MgMn6Se5Te2 (R3m) / r2SCAN / E_form -0.9 eV atom⁻¹
AuSn2Sb3 (Cc) / PBEsol / E_form 0.0 eV atom⁻¹
tetragonal Mg4Sr4Ba (I4/mmm, tetragonal) / PBEsol / E_form 0.0 eV atom⁻¹
tetragonal PbCoLaN (P4/nmm, tetragonal) / PBEsol / E_form -0.4 eV atom⁻¹
trigonal Mo2TiSi2C5 (P3m1, trigonal) / HSE06 (remark: doubtful: it includes the strain energy of another functional's geometry) / E_form 0.1 eV atom⁻¹
monoclinic ZnNaRbS2 (C2/c, monoclinic) / mBEEF (remark: doubtful: it includes the strain energy of another functional's geometry) / E_form -1.2 eV atom⁻¹
Lu2YAlO6 (R-3) / PBEsol / E_form -3.4 eV atom⁻¹
monoclinic ZnSn2O3 (P2_1/m, monoclinic) / rev-vdW-DF2 / E_form -1.3 eV atom⁻¹
cubic AgNiMg2 (Fm-3m, cubic) / HSE06 / E_form -0.1 eV atom⁻¹
Tl2O (R-3m) / SCAN (remark: doubtful: it includes the strain energy of another functional's geometry) / E_form -0.7 eV atom⁻¹; vs experimental value: formation enthalpy -42.7 kcal/mol (298 K)
tetragonal SnZn2Au (P4/mmm, tetragonal) / LDA (remark: doubtful: it includes the strain energy of another functional's geometry) / E_form 0.0 eV atom⁻¹
RbLi2BiCl6 (R-3) / PBEsol / E_form -1.6 eV atom⁻¹
hexagonal titanium diselenide (P6_3/mmc, hexagonal) / r2SCAN+D3(BJ) / E_form -1.2 eV atom⁻¹
orthorhombic Y2LaCaTe4 (Imma, orthorhombic), Imma atomic arrangement with 46% mixed pairs / PET-OMat-S (machine-learned potential) / E_form -1.5 eV atom⁻¹
orthorhombic In2NiAg3Au2 (Amm2, orthorhombic) / HSE06 (remark: doubtful: it includes the strain energy of another functional's geometry) / E_form -0.1 eV atom⁻¹
cubic RuTlCsBr6 (F-43m, cubic) / AM05 (remark: doubtful: it includes the strain energy of another functional's geometry) / E_form -0.8 eV atom⁻¹
orthorhombic PtHfGe (Pnma, orthorhombic) / PET-MAD-S 1.6 (machine-learned potential) / E_form -1.0 eV atom⁻¹
tetragonal PdUSb2 (P4/nmm, tetragonal) / HSE06 (remark: not the ground state; doubtful) / E_form -0.9 eV atom⁻¹
trigonal SnSi9C2 (P3m1, trigonal) / rev-vdW-DF2 / E_form 0.6 eV atom⁻¹
Be2CuGaTe4 (I-42m) / SevenNet-l3i5 (machine-learned potential) / E_form -0.3 eV atom⁻¹
cubic Rh7Ir (Fm-3m, cubic) / RPA@r2SCAN / E_form 0.0 eV atom⁻¹
tetragonal In2Cd2AuIr (P4/mmm, tetragonal) / LDA (remark: doubtful: it includes the strain energy of another functional's geometry) / E_form 0.0 eV atom⁻¹
tetragonal CoAg2SiTe4 (I-42m, tetragonal) / MACE-MPA-0 (machine-learned potential) / E_form 0.0 eV atom⁻¹
trigonal Mo2NbO8 (P-3m1, trigonal) / rev-vdW-DF2 / E_form -2.3 eV atom⁻¹
monoclinic Al3GaN3Sb (Cm, monoclinic) / MACE-MPA-0 (machine-learned potential) (remark: doubtful: it relaxed to a cell whose proportions differ from the given one's by over 8%) / E_form -0.7 eV atom⁻¹
monoclinic C3H5AuClN (P2_1/m, monoclinic) / PET-OMAD-S+D3(BJ) (machine-learned potential) / E_form -0.1 eV atom⁻¹
Tl2LiCrH6 (P-3m1) / LDA (remark: doubtful: it includes the strain energy of another functional's geometry) / E_form 0.0 eV atom⁻¹
cubic In2PbO4 (Fd-3m, cubic) / LDA / E_form -1.7 eV atom⁻¹
monoclinic VSrI4 (P2/m, monoclinic) / LDA (remark: doubtful: it includes the strain energy of another functional's geometry) / E_form -1.3 eV atom⁻¹
monoclinic Sr2CdO3 (C2/m, monoclinic) / PBEsol / E_form -2.2 eV atom⁻¹
trigonal Hf3Si5C8 (P3m1, trigonal) / PET-OMAD-S (machine-learned potential) / E_form 0.0 eV atom⁻¹
trigonal Pd2PtTe3Se3 (P3m1, trigonal) / r2SCAN / E_form -0.4 eV atom⁻¹